Computed values

At the r2SCAN+U level, VTaAm2O6 (No. 14) shows a plasma frequency of 0.57 eV, a rms Fermi velocity of 0.44 ×10⁵ m/s, a resistivity times mean free path of 70.0 ×10⁻¹⁶ Ω m², a lowest plasma frequency of 0.53 eV, a highest plasma frequency of 0.65 eV and a resistivity times mean free path along best axis of 57.0 ×10⁻¹⁶ Ω m². According to DFT (r2SCAN), Pd6CaSb4 (No. 187) has a plasma frequency of 3.97 eV, a rms Fermi velocity of 5.60 ×10⁵ m/s, a resistivity times mean free path of 18.2 ×10⁻¹⁶ Ω m², a lowest plasma frequency of 3.69 eV, a highest plasma frequency of 4.47 eV and a resistivity times mean free path along best axis of 14.5 ×10⁻¹⁶ Ω m². According to DFT (r2SCAN), TmFe4B (P6/mmm) has a plasma frequency of 3.41 eV, a rms Fermi velocity of 3.97 ×10⁵ m/s, a resistivity times mean free path of 19.1 ×10⁻¹⁶ Ω m², a lowest plasma frequency of 2.78 eV, a highest plasma frequency of 4.42 eV and a resistivity times mean free path along best axis of 14.1 ×10⁻¹⁶ Ω m². At the DFT (r2SCAN) level, Cu3Y5 (No. 123) shows a plasma frequency of 3.27 eV, a rms Fermi velocity of 3.27 ×10⁵ m/s, a resistivity times mean free path of 17.1 ×10⁻¹⁶ Ω m², a lowest plasma frequency of 2.05 eV, a highest plasma frequency of 3.73 eV and a resistivity times mean free path along best axis of 13.5 ×10⁻¹⁶ Ω m².